Calculations on BiAsO4 (space group I41/a) with DD-r2SCANH with spin-orbit coupling yield a calculated Eg of 4.49 eV.